Computed values

a shorted capacitor of polar (Pca21) Hf0.5Zr0.5O2 (111) between V-ended VN(111) electrodes, 6 cation planes thick, ordered alloy, rock-salt VN strained to fit the film, abrupt single-domain model, polarization counted from cubic fluorite, planes counted from the interface that the polarization points away from
functional: r2SCAN+rVV10
remark: not checked against measurements; the electrode is strained by up to 6.9%; an electrode reconstructed
cation–anion polar displacement along the film normal in cation plane 1: 0.22 Å
cation–anion polar displacement along the film normal in cation plane 2: 0.17 Å
cation–anion polar displacement along the film normal in cation plane 3: 0.17 Å
cation–anion polar displacement along the film normal in cation plane 4: 0.17 Å
cation–anion polar displacement along the film normal in cation plane 5: 0.17 Å
cation–anion polar displacement along the film normal in cation plane 6: -0.05 Å

a shorted capacitor of tetragonal (P4mm) PbZr0.5Ti0.5O3 (001) between Pt(001) electrodes, 17 cation planes thick, ending in (Zr,Ti)O2, ordered alloy, fcc Pt strained to fit the film, abrupt single-domain model, planes counted from the interface that the polarization points away from
functional: r2SCAN+rVV10
remark: not checked against measurements
cation–anion polar displacement along the film normal in cation plane 1: 0.29 Å
cation–anion polar displacement along the film normal in cation plane 2: 0.43 Å
cation–anion polar displacement along the film normal in cation plane 3: 0.35 Å
cation–anion polar displacement along the film normal in cation plane 4: 0.47 Å
cation–anion polar displacement along the film normal in cation plane 5: 0.35 Å
cation–anion polar displacement along the film normal in cation plane 6: 0.47 Å

short-circuited SrRuO3/PbTiO3/SrRuO3 (001) capacitor with a tetragonal P4mm film and SrO-terminated electrodes, 17 cation planes thick, ending in TiO2, cubic perovskite SrRuO3 strained to fit the film, abrupt single-domain model, with Zr in place of all the outermost cations at its top interface, polarized toward the top interface, planes counted from the interface that the polarization points away from
functional: r2SCAN+rVV10
remark: not checked against measurements
cation–anion polar displacement along the film normal in cation plane 1: 0.25 Å
cation–anion polar displacement along the film normal in cation plane 2: 0.27 Å
cation–anion polar displacement along the film normal in cation plane 3: 0.23 Å
cation–anion polar displacement along the film normal in cation plane 4: 0.28 Å
cation–anion polar displacement along the film normal in cation plane 5: 0.23 Å
cation–anion polar displacement along the film normal in cation plane 6: 0.28 Å

shorted metal-ferroelectric-metal structure of Pca2_1 Hf0.5Zr0.5O2(111) with Ru(0001) as top and bottom electrodes, 6 cation planes thick, ordered alloy, hcp Ru strained to fit the film, abrupt single-domain model, polarization counted from cubic fluorite, with 1/4 O removed for each outermost cation at its top interface, polarized away from the top interface, planes counted from the interface that the polarization points away from
functional: r2SCAN+rVV10
remark: not checked against measurements
cation–anion polar displacement along the film normal in cation plane 1: 0.07 Å
cation–anion polar displacement along the film normal in cation plane 2: 0.18 Å
cation–anion polar displacement along the film normal in cation plane 3: 0.19 Å
cation–anion polar displacement along the film normal in cation plane 4: 0.19 Å
cation–anion polar displacement along the film normal in cation plane 5: 0.18 Å
cation–anion polar displacement along the film normal in cation plane 6: 0.24 Å

shorted MIM structure with cobalt-terminated CoAl(001) plates and a (001)-oriented P4mm BaTiO3 insulator, 17 cation layers, BaO-terminated, CsCl-type CoAl strained to match the film, abrupt interfaces, single domain, layers numbered from the interface the polarization points away from
functional: r2SCAN+rVV10
remark: not checked against measurements
cation–anion polar displacement along the film normal in cation plane 1: 0.24 Å
cation–anion polar displacement along the film normal in cation plane 2: 0.06 Å
cation–anion polar displacement along the film normal in cation plane 3: 0.11 Å
cation–anion polar displacement along the film normal in cation plane 4: 0.10 Å
cation–anion polar displacement along the film normal in cation plane 5: 0.09 Å
cation–anion polar displacement along the film normal in cation plane 6: 0.10 Å

short-circuited capacitor of tetragonal P4mm KNbO3(001) with TiC(001) electrodes, 16 cation planes thick, ending in NbO2 below and KO above, rock-salt TiC strained to fit the film, abrupt single-domain model, polarized away from the top interface, planes counted from the interface that the polarization points away from
functional: r2SCAN+rVV10
remark: not checked against measurements; the electrode is strained by up to 8.1%
cation–anion polar displacement along the film normal in cation plane 1: 0.18 Å
cation–anion polar displacement along the film normal in cation plane 2: 0.05 Å
cation–anion polar displacement along the film normal in cation plane 3: 0.05 Å
cation–anion polar displacement along the film normal in cation plane 4: 0.07 Å
cation–anion polar displacement along the film normal in cation plane 5: 0.04 Å
cation–anion polar displacement along the film normal in cation plane 6: 0.07 Å

shorted MIM structure with ruthenium-terminated RuAl(001) plates and a (001)-oriented P4mm BaTiO3 insulator, 17 cation layers, TiO2-terminated, CsCl-type RuAl strained to match the film, abrupt interfaces, single domain, layers numbered from the interface the polarization points away from
functional: r2SCAN+rVV10
remark: not checked against measurements; the electrode is strained by up to 5.9%
cation–anion polar displacement along the film normal in cation plane 1: 0.05 Å
cation–anion polar displacement along the film normal in cation plane 2: 0.09 Å
cation–anion polar displacement along the film normal in cation plane 3: 0.10 Å
cation–anion polar displacement along the film normal in cation plane 4: 0.09 Å
cation–anion polar displacement along the film normal in cation plane 5: 0.10 Å
cation–anion polar displacement along the film normal in cation plane 6: 0.09 Å

short-circuited capacitor of tetragonal P4mm BaTiO3(001) with TiC(001) electrodes, 17 cation planes thick, ending in BaO, rock-salt TiC strained to fit the film, abrupt single-domain model, planes counted from the interface that the polarization points away from
functional: r2SCAN+rVV10
remark: not checked against measurements; the electrode is strained by up to 8.2%
cation–anion polar displacement along the film normal in cation plane 1: 0.30 Å
cation–anion polar displacement along the film normal in cation plane 2: 0.14 Å
cation–anion polar displacement along the film normal in cation plane 3: 0.16 Å
cation–anion polar displacement along the film normal in cation plane 4: 0.16 Å
cation–anion polar displacement along the film normal in cation plane 5: 0.14 Å
cation–anion polar displacement along the film normal in cation plane 6: 0.15 Å